Simulation summary

r2SCAN+rVV10 run on Ti4NbS5Se5 in P3m1, trigonal finished: volume per atom = 20.7 A^3/atom